crystal, symmetry, case, method, remark, highest optical phonon frequency at Γ [cm^-1], measured
CsMg4PAs2, P4/mmm, -1% biaxial strain in the (100) plane, HSE06, without LO-TO splitting, 327, -
La3Zn2Ga, P4/mmm, "+1.5% (100) biaxial strain, out-of-plane dimension fixed", r2SCAN, without LO-TO splitting, 112, -
Lu2HfN3, P-3m1, -, r2SCAN, without LO-TO splitting, 537, -
Pd4Zn2GaSn, P4/mmm, -, PET-OMAD-S (machine-learned potential), without LO-TO splitting, 205, -
NaAlSe2, C2/c, biaxially strained by +1.6% in the (001) plane, r2SCAN, without LO-TO splitting, 425, -
L12 Pd3Sn, Pm-3m, -0.75% biaxial strain in the (111) plane, PET-OMAD-S (machine-learned potential), without LO-TO splitting, 211, -
InAl2P3, Imm2, -, r2SCAN, without LO-TO splitting, 443, -
TiW2RuN2, Imm2, -, PBEsol, without LO-TO splitting, 610, -
CoB2, P6_3/mmc, -, HSEsol, without LO-TO splitting, 719, -
Ni4SnSiO8, F-43m, at a pressure of 4 GPa, HSE06, without LO-TO splitting, 810, -
SrAuAs, P63/mmc, -, HISS, without LO-TO splitting, 152, -
SrRuTeO6, P312, -, HSE06, without LO-TO splitting, 694, -
Ag2CdSiO4, I-42m, using the Ag2ZnSiO4 cell parameters, SevenNet-0 (machine-learned potential), without LO-TO splitting, 928, -
Mg2NF, I41/amd, +2% biaxial strain in the (110) plane, PBEsol, without LO-TO splitting, 541, -
Ba2ScZrO6, Fm-3m, -, PET-OMAD-S (machine-learned potential), without LO-TO splitting, 729, -
Ta4Cr, R-3m, -, PBEsol, without LO-TO splitting, 218, -
NbSi2C3, P3m1, -, PBEsol, without LO-TO splitting, 778, -
Mg4ZnO5, R-3m, -, PET-MAD-S 1.6 (machine-learned potential), without LO-TO splitting, 703, -
Ga2AlAsP4, Amm2, -, MACE-MPA-0 (machine-learned potential), without LO-TO splitting, 425, -
CoI3, R-3, at a pressure of 4.5 GPa, vdW-DF-cx, without LO-TO splitting, 252, -
Cs5AuO2Te, P4/mmm, -, SevenNet-l3i5 (machine-learned potential), without LO-TO splitting, 521, -
Hg4SSe2Te, Amm2, -, r2SCAN, without LO-TO splitting, 228, -
Ag2InSnSb2, R3m, [0001] axis strained uniaxially by -2.25%, PET-OMat-S (machine-learned potential), without LO-TO splitting, 125, -
LiAgIn2S4, I-4, -, r2SCAN, without LO-TO splitting, 351, -
NiSnP, F-43m, -, r2SCAN, without LO-TO splitting, 188, -
MnAu5, P-62m, "[0001], [1-100] shear strain component = +6.75%", PBEsol, without LO-TO splitting, 181, -
BaSrAg2P2, P-3m1, biaxially strained by -2.4% in the (0001) plane, r2SCAN, without LO-TO splitting, 261, -
Al4GaN5, Immm, "-3.6% biaxial strain in the (001) plane, other dimensions held", PBEsol, without LO-TO splitting, 820, -
CdSe, Fm-3m, biaxially strained by -2.4% in the (110) plane, PET-MAD-S 1.6 (machine-learned potential), without LO-TO splitting, 135, "unstrained CdSe (wurtzite, P63mc): zone-centre TO phonon = 166 cm⁻¹ (A1 (E parallel to c))"
TaCr2Mn, F-43m, -, r2SCAN, without LO-TO splitting, 294, -
In4GaPSb4, R3m, -, r2SCAN, without LO-TO splitting, 301, -
Zn2Cd3SSe4, Imm2, biaxially strained by -0.75% in the (001) plane, PBEsol, without LO-TO splitting, 287, -